Q: What does hybrid DFT (HSE06) give for Rh at an interstitial site (Rh_i) in α-Al2O3 (charge 0, spin 1/2, about C1 symmetry, nucleus: Al with 5 O at 1.78 to 2.20 Å and 1 Rh at 2.16 Å, 2.16 Å from the atom with the most spin)?
A: The quadrupole coupling constant CQ(²⁷Al) is -16.0 MHz, the asymmetry parameter η is 0.10, the spin density integrated over the atom's Voronoi cell is -0.021 electrons, the integrated s spin density inside the atomic PAW sphere is -0.007 electrons, the l = 1 component of the spin population in the atom's PAW sphere is -0.007 electrons and the atomic d spin population ρd (PAW sphere) is -0.002 electrons.

Task: estimate the hybrid DFT (HSE06) result for B on Al's site next to C on N's site in wurtzite AlN (space group P63mc) (charge 0, spin 1/2, about C1 symmetry, nucleus: Al with 3 N at 1.87 to 1.91 Å and 1 C at 2.02 Å, 2.02 Å from the atom with the most spin).
Answer: quadrupole coupling constant CQ(²⁷Al) 4.02 MHz, asymmetry parameter η 0.22, spin density integrated over the atom's Voronoi cell 0.028 electrons, integrated s spin density inside the atomic PAW sphere 0.001 electrons, l = 1 component of the spin population in the atom's PAW sphere 0.010 electrons and atomic d spin population ρd (PAW sphere) 0.007 electrons